Calculated properties

formula  space group  functional  result
Sn2Si6C7Ge  Cm  r2SCAN-L  D(E) averaged from about 0.4 eV below to about 0.4 eV above E$_F$ 0.063 states/eV per atom
Co$_3$GaN  #166  GGA-PBEsol  D(E) averaged from about 0.4 eV below to about 0.4 eV above E$_F$ 0.770 states/eV per atom; DOS spin polarization near E$_F$ -25.48 %; maximum local spin moment 0.786 μB